Calculated properties

- W2Zr7Ge2C8 (P6_3/mmc, No. 194): DFT-LDA rigidity modulus 147 GPa, Young's modulus E 365 GPa